First-principles data

a-AsS (atomic ratio As:S = 15:85) was studied in r2SCAN+rVV10 (remark: a learned potential made the glass; its conductivities tend to be high), where its amorphous limit of thermal conductivity (Cahill–Pohl) at room temperature equals 0.30 W/(m·K), its high-temperature k_min from the Cahill model equals 0.30 W/(m·K), its longitudinal acoustic (LA) sound velocity vLA equals 2.41 km s⁻¹ and its transverse speed of sound equals 1.27 km s⁻¹.